Computed values

According to HSE06 hybrid DFT, the (10-10) surface of Rh2Ni (P-3m1) (9.1 Å film) has a theoretical Eg of 0.00 eV.
At the r2SCAN meta-GGA level, the (100) surface of BaAl2Ge2 (I4/mmm) (6.4 Å film) shows an E_vac − EF of 3.84 eV.